- adsorbed SiH₂I on the silicon-terminated (10-12) surface of TaSi₂ already bearing 3.9 N(CH₃)₂ per square nanometer, 1.53 nm² cell: optB88-vdW//rev-vdW-DF2 (remark: the same calculation in rev-vdW-DF2 missed its lab check on clean surfaces; the surface itself rearranges; the layer rearranges into a higher form than its reference, and a lower one may exist; an adsorbed state may be short-lived) reaction energy to form it from the gases SiH₄, HI and H₂ -1.09 eV, ΔE_ads relative to the clean surface (positive = weaker adsorption) 0.65 eV
- cassiterite (SnO₂), Sn-site Zn paired with an interstitial H atom, charge 0, spin 1/2, about C1 symmetry, nucleus: Sn with 6 O at 2.05 to 2.08 Å, 4.85 Å from the atom with the most spin: r2SCAN on HSE06 geometries net spin within the atom's Voronoi cell 0.000 electrons